Simulation summary

| compound | space group | system | method | remark | result | measured |
|---|---|---|---|---|---|---|
| intermetallic FePd7 | Fm-3m | Vac_Pd[0] (next to 12 Pd), 32-atom supercell | r2SCAN | - | mean density of states in a window of roughly ±0.4 eV centred on EF 0.984 states/eV per atom; degree of spin polarisation around EF -44.98 %; net μ_spin per cell 23.91 μ_B; maximum site-projected spin moment 3.626 μ_B | - |
| Zr3GeO8 | I-42m | Pt_Zr (4-fold site), sublattice concentration 1/12 | PBEsol | - | substitutional energy 10.22 eV | - |
| CuAlSSe | I212121 | Ge substituting for Al, 1 in 8 | HSE06 | doubtful | calculated largest spacing between adjacent energy levels near the Fermi level 0.978 eV | - |
| Sc3PdAl3Si2 | P-62m | (10-10) surface, 22.8 Å film | HSE06 | - | calculated bandgap energy 0.00 eV | - |
| Cu3Sn | Pm-3m | (311) surface, 10.3 Å film | PBEsol | - | surface energy σ 1.19 J/m² | - |
| Cd6SSeTe4 | P3m1 | Vac_Te[0] (site 1 of 4), 36-atom supercell, elemental reference states | PET-OMat-S+D3(BJ) (machine-learned potential) | - | energy of formation 2.22 eV | - |
| intermetallic MgSc2Au4Al | R-3m | Li_Mg, sublattice concentration 1/4 | HSE06 | - | mean density of states in a window of roughly ±0.4 eV centred on EF 0.369 states/eV per atom | - |
| beryllium zinc telluride BeZnTe2 | Cm | (010) facet, 10.3 Å thin film | WC | - | conduction band minimum below the vacuum level 3.54 eV | - |
| strontium platinum palladium oxide SrPtPdO6 | P312 | - | PBEsol | - | atomic volume 13.8 Å3/atom | - |
| FeCo4Pt5 | Pmmm | neutral Pt vacancy (site 2 of 3), 40-atom cell, from the pure elements | SOGGA | doubtful: it includes the strain energy of another functional's geometry | energy of formation 2.88 eV | - |
| Ti3Cu2O | P4132 | (001) surface, 6.6 Å film | vdW-DF-cx | - | work function Φ 3.47 eV | - |
| Ti3NbCo4Cu2 | Amm2 | - | HSE06 | - | mean density of states in a window of roughly ±0.4 eV centred on EF 0.400 states/eV per atom | - |
| potassium gadolinium telluride KGdTe2 | R-3m | - | HSE06 | doubtful: the k-points may have missed a band edge, or a crossing of bands | calculated largest spacing between adjacent energy levels near the Fermi level 2.375 eV; calculated energy separation between the highest filled and lowest empty states 2.375 eV | - |
| ZnGeO3 | Pnma | In substituting for Ge, 1 in 8 | mBEEF | - | net μ_spin per cell 1 μ_B; maximum site-projected spin moment 0.085 μ_B | - |
| intermetallic Hf2ZrNi (110) surface | P4/mmm | 11.2 Å thin film | PET-OMat-S (machine-learned potential) | - | surface energy σ 1.45 J/m² | - |
| trirutile ZnTa2O6 (001) surface | - | 9.2 Å thin film | AM05 | - | calculated min. direct gap 2.894 eV | bulk ZnTa2O6 (Pbcn): band gap 4.36 eV |
| intermetallic LaPdIn4 (110) surface | Cmcm | 13.2 Å thin film | r2SCAN | - | work function Φ 3.61 eV | - |
| intermetallic Y2RhZn6 (11-20) surface | P-3m1 | 5.6 Å thin film | r2SCAN | - | mean density of states in a window of roughly ±0.2 eV centred on EF 0.610 states/eV per atom | - |
| plumboselite (Pb3SeO5) | Cmc21 | sheet, 1 layer | HISS | - | valence band maximum below the vacuum level 6.46 eV | - |
| UPS | P4/nmm | S_P[0], 24-atom supercell | PBEsol | - | mean density of states in a window of roughly ±0.4 eV centred on EF 1.589 states/eV per atom; degree of spin polarisation around EF 63.11 %; net μ_spin per cell 15.88 μ_B; maximum site-projected spin moment 1.712 μ_B | - |
| K2ScSbTe4 | P2/m | Sc_Sb[0], 32-atom supercell, elemental reference states | SevenNet-0 (machine-learned potential) | - | energy of formation -2.99 eV | - |
| magnesium hafnium titanium oxide MgHfTi2O7 | C2 | Vac_Ti[0], 33-atom supercell, elemental reference states | r2SCAN | - | energy of formation 16.21 eV | - |
| InSbO3 (11-20) surface | R3m | 11.9 Å thin film | HSE12s | doubtful: the cells may differ in a second way, such as a distortion that only some of them made, so their differences needn't come from the stated change | conduction band minimum below the vacuum level 3.48 eV | - |
| rubidium potassium niobium oxide RbK2NbO4 | I-42m | - | HISS | - | calculated bandgap energy 5.94 eV | - |
| hafnium vanadium tin sulfide HfVSnS6 | Cm | - | PET-OMat-S+D3(BJ) (machine-learned potential) | - | GH 26.38 GPa; Hill-averaged Young's modulus 65.15 GPa; Hill-averaged Poisson ratio 0.235 | - |
| Sc8As3Se4 | C2/m | S substituting for Se (site 1 of 3), 25% S | r²SCAN+D3(BJ)-ATM | - | mean density of states in a window of roughly ±0.4 eV centred on EF 0.454 states/eV per atom | - |
| magnesium rhodium boride Mg2Rh5B4 | Fmmm | N_B, 25% N-doped | AM05 | - | mean density of states in a window of roughly ±0.4 eV centred on EF 0.352 states/eV per atom | - |
| Fe4PdPt4 | I4/mmm | - | MACE-MPA-0 (machine-learned potential) | - | ΘD (elastic) 329.1 K | - |
| potassium lithium zinc telluride KLiZnTe2 | I-4m2 | - | vdW-DF3-opt2 | - | calculated min. direct gap 1.471 eV | - |
| intermetallic MoRu3Al2 | Cmmm | - | r2SCAN | - | calculated bandgap energy 0.00 eV | - |
| intermetallic Mg3Ir2RhGa3 (10-10) surface | P-62m | 12.6 Å thin film | r2SCAN | - | mean density of states in a window of roughly ±0.2 eV centred on EF 0.359 states/eV per atom | - |
| ordered In0.5Ga1.5Te5 | Cm | - | r²SCAN+D3(BJ) | - | formation energy from the elements -0.28 eV atom⁻¹ | - |